Computed values

MACE-MPA-0 (machine-learned potential) gives cubic ZrCdO₃ (Pm3̄m, cubic) (remark: without LO-TO splitting) a highest optical phonon frequency at Γ of 595 cm^-1.

optB88-vdW gives tetragonal VWO₄ (I4̄m2, tetragonal) (at the lattice parameters of TiVO₄) a computed energy gap of 0.00 eV.

PBE gives Pb3ZrTi2O9 (Cmm2) a harmonic mean of the directional hole effective masses of 0.592 m₀, a Hill-averaged shear modulus GH of 32.13 GPa, a Hill-averaged Young's modulus of 81.56 GPa, a Poisson's ratio (Hill) of 0.269 and a vL (polycrystal) of 3.716 km s⁻¹.

PBEsol predicts that monoclinic ordered Sc₀.₂₅Ga₀.₂₅Al₀.₅N (Cm, monoclinic) (-4.5% [010] uniaxial strain) has a lattice parameter along the a axis of 11.87 Å, a b-axis lattice constant of 3.076 Å, a lattice parameter c of 5.652 Å, a ρ of 4.110 g/cm^3, an average nearest-neighbor distance of 1.911 Å and a shortest Sc–neighbor distance in the first coordination shell of 2.002 Å.

LDA gives orthorhombic SiO₂ (Ama2, orthorhombic) (-2% biaxial strain parallel to (100)) (remark: doubtful) a harmonic mean of the directional hole effective masses of 4.312 m₀.

LDA gives monoclinic InYN₂ (P2₁/m, monoclinic) (remark: doubtful: it includes the strain energy of another functional's geometry) a ΔE vs. Cmmm order of 1.377 meV atom⁻¹.

PBEsol predicts that tetragonal ordered Al₀.₇₅In₀.₂₅ (I4/mmm, tetragonal) (-1% biaxial strain parallel to (001)) has a lattice parameter along the a axis of 4.189 Å.

PBE predicts that hexagonal Y₂STe₂ (P6̄m2, hexagonal) has a Debye temperature from elastic wave velocities of 194.4 K.

vdW-DF-cx predicts that bcc Al (remark: doubtful: the cell is unstable against strain in DFT) has an elastic stiffness coefficient c11 of 41.00 GPa, an elastic stiffness coefficient c12 of 81.35 GPa and an elastic stiffness coefficient c44 of 44.03 GPa.

PBEsol gives GaCrP (P-62m) (on the lattice of TiCrP) a D(E) averaged from about 0.2 eV below to about 0.2 eV above EF of 0.750 states/eV per atom.

PBE+D3(BJ) gives Na5LiSe6 (P-62m) (remark: doubtful: it includes the strain energy of another functional's geometry) a heat of formation of -0.83 eV/atom.

PBE predicts that orthorhombic Nb₂O₅ (Pbam, orthorhombic) has an energy per atom referenced to the I4/mmm structure of -61.56 meV atom⁻¹.

PBE predicts that Cs2AgGaCl6 (P-3m1) (+2.4% uniaxial strain along [0001]) has a me* of 0.73 m₀.

PBE predicts that PbB2GeO6 (R-3) has a heat of formation of -1.95 eV/atom.

MACE-MPA-0 (machine-learned potential) gives tetragonal Cd₂K₃Cl₇ (I4/mmm, tetragonal) (-1.5% biaxial strain parallel to (100)) a V/N of 29.9 A^3/atom.

MACE-MPA-0 (machine-learned potential) predicts that Ca2Cd2O3S (P4/mmm) (remark: without LO-TO splitting) has a highest optical phonon frequency at Γ of 471 cm^-1.